Calculated properties

We ran r2SCAN meta-GGA on a Mg3S2Se(0 1 0) slab (space group Cc) (18.3 Å film) and found that its EA is 2.93 eV.
We ran PBEsol+D3(BJ) on a sheet of InGeS3 (space group P-31m) (2 layers) and found that its EA is 4.69 eV.
We ran DFT (PBEsol) on a copper indium disulfide(0 1 0) slab (space group Pna21) (11.6 Å film) and found that its EA is 4.51 eV. Measurements on CuInS2 (chalcopyrite, I-42d) find an electron affinity of 4.04 eV.
We ran HSE06 hybrid DFT on a PbCuF6(11-20) slab (space group R-3) (10.8 Å film) and found that its EA is 7.33 eV.
We ran optB88-vdW on the (010) surface of SrYAuSe3 (space group P21/m) (4.1 Å film) and found that its EA is 4.00 eV.
We ran rev-vdW-DF2 on a freestanding sheet of NbS2H (space group R3m) (1 layer) and found that its EA is 4.48 eV.
When a CdNa6Ge2(0 1 0) slab (space group C2/m) (10.4 Å film) is calculated with MGGAC, the EA is 3.10 eV.
When a GaZnAsS(11-20) slab (space group R3m) (5.9 Å film) is calculated with SG4, the EA is 4.22 eV.
When a sheet of SnPS3 (space group R-3) (3 layers) is calculated with HSEsol, the EA is 4.02 eV.
We ran rVV10 on a freestanding sheet of InGeTe3 (space group R-3) (2 layers) and found that its EA is 4.91 eV.
When the (010) surface of MgHg2SeTe2 (space group Cm) (4.5 Å film) is calculated with MS0, the EA is 3.62 eV.
We ran HSE06+D3 on a sheet of CaS2O6 (space group R3) (2 layers) and found that its EA is 1.92 eV.